## N vacancy near the pseudomorphic Al0.5Ga0.5N/GaN(0001) interface, N-polar (000-1) GaN/Al0.5Ga0.5N interface 2, 1.5 Å into the Al0.5Ga0.5N, site with 2 Al and 2 Ga bonds
HSE results
remark: one site in one model; shallow levels aren't counted
energetically favoured charge state with E_F at the top of the GaN valence band: 3 e
stable charge state at the CBM of GaN: 0.00 e

## H/Si(100)-(2×1) at 1 ML coverage (one H on each dimerized Si), gain peak (mostly the N-C stretch of CH2 bonded to C and N) in the infrared difference spectrum (after less before, reacting groups only, field normal to the surface, 20 cm-1 line width) of the step Si-H* + Hf(NEtMe)4 → Si-NEtMe* + HfH(NEtMe)3, supercell cross-section 1.2 nm²
r2SCAN+rVV10 results
remark: not checked against measurements; the product may have lower forms
IR intensity gain per cell, expressed as a single line of equal peak height: 2.0 km/mol

## amorphous SiO2 with 4.1 OH/nm², reaction O-H* + O-V(NMe2)3* → (O)2V(NMe2)2* + HNMe2 (later ligand exchange; following O-H* + V(NMe2)4 → O-V(NMe2)3* + HNMe2; the grafted V is bonded to one O of the surface), periodic surface cell, 1.45 nm²
r2SCAN+rVV10 results
remark: one patch of a glass that a learned potential made
Bader charge of reacting O (TS): -1.53 e
Bader charge of reacting H (TS): 0.58 e
Bader charge of reacting V (TS): 1.94 e
Bader charge of reacting N (TS): -1.19 e

## reaction Ir(hfac)(CO)2(g) + chd(g) → Ir(s) + 7/6 C6H6(g) + 2 CF3CHO(g) + 2 CO(g), chd: 1,3-cyclohexadiene, hfac: hexafluoroacetylacetonate
optB88-vdW//rev-vdW-DF2 results
remark: this method missed its lab check, putting depositions too far uphill
electronic energy of reaction: 1.83 eV
Gibbs free energy of reaction at 200 °C and 1 bar partial pressure of each gas: -0.90 eV
Gibbs free energy of reaction at 300 °C and 1 bar partial pressure of each gas: -1.41 eV
Gibbs free energy of reaction at 400 °C and 1 bar partial pressure of each gas: -1.92 eV

## decomposition of NH2* to NH* + H* over silicon-terminated tetragonal WSi2(112) with preadsorbed nitrogen (7.2 atoms/nm²), cell cross-section 1.24 nm^2
harmonic transition-state theory on r2SCAN+rVV10//rev-vdW-DF2 results
remark: the same calculation in rev-vdW-DF2 missed its lab check on clean surfaces' barriers; the surface itself rearranges
200 °C forward rate constant, log10(k/s⁻¹): -3.5
300 °C forward rate constant, log10(k/s⁻¹): -0.7
400 °C forward rate constant, log10(k/s⁻¹): 1.2
log10 of the reverse reaction rate per site in s⁻¹ at unit coverages and 300 °C: -1.1

## bare C54-TiSi2(001), O atom (bonded to S, and to Si and Ti of the surface) of intact adsorbed SO2, coverage 0.64 per nm²
r2SCAN ΔSCF on r2SCAN+rVV10 geometries results
remark: its lab check passed, but had no case like this; the thin slab distorts; the surface is metastable, as it has a lower form; at best metastable, as a reacted form is lower
O 1s binding energy (referenced to the Fermi level, calibrated to one measured line): 532.04 eV

## monolayer MoS2, with one top S in 16 missing, reaction ZnEt2 → ZnEt* + Et* (dissociative adsorption), 1.40 nm² cell
r2SCAN+rVV10 results
remark: a structure isn't fully relaxed
ZPE(product) − ZPE(separated reactants): -0.01 eV

## N on O's site near the interface of amorphous HfO2 on amorphous InGaZn4O7, 0.2 Å into the amorphous InGaZn4O7 from interface 2, at a site bonded to 2 Hf + 1 Zn, Fermi level at the VBM of amorphous InGaZn4O7, against N2 molecules and O2 molecules
r²SCAN results
remark: one site in one model; not converged with the cell's size; not checked against measurements
formation energy, charge state +5: -0.50 eV